monoclinic potassium iron oxide (K3FeO3) (C2/m) by r2SCAN+U -> me* at 3° from the (100) plane normal 0.83 mₑ, electron effective mass at 3° from the c axis 0.97 mₑ, electron effective mass along [010] 1.1 mₑ
LiAuCl4 (C2/c) by DFT-HSE06 -> calculated direct band gap 3.15 eV, calculated band gap in the presence of spin-orbit coupling 3.08 eV, calculated Eg^dir (with SOC) 3.15 eV
tetragonal RhPdAl intermetallic (I4mm) by DFT-r2SCAN -> mean atomic volume 13.9 Å^3/atom
monoclinic La3IrIn intermetallic (P2_1/m) by DFT-r2SCAN -> 5s orbital population per In atom (occupied states) 1.2, centre of gravity of the occupied In 5s states with respect to the Fermi energy -5.42 eV, 5p orbital population per In atom (occupied states) 2.3, centre of gravity of the occupied In 5p states with respect to the Fermi energy -1.32 eV
triclinic C7H6O4 (P-1) by r2SCAN+rVV10 -> shortest H–O bond length 0.98 Å, shortest C–H bond length 1.08 Å, shortest C–O bond length 1.24 Å, shortest C–C bond length 1.38 Å
ZrRhSn (P-62m) by DFT-r2SCAN -> ε1 at 633 nm 16, ε2 at 633 nm 23
orthorhombic yttrium zinc germanide (YZn2Ge2) (Cmcm) by DFT-r2SCAN -> unscreened plasma energy of the conduction electrons 4.94 eV, smallest principal value of unscreened ħω_p 3.38 eV, lowest plasmon energy 15.40 eV, absorptance averaged over the solar spectrum in the opaque limit 40 %, luminous transmittance T_lum for a 10 nm thin film 18 %, bandwidth of hyperbolic dispersion 0.00 eV
hexagonal Sc6AlSn2 intermetallic (P-62m) by DFT-r2SCAN -> net magnetic moment μ 0.56 μ_B/atom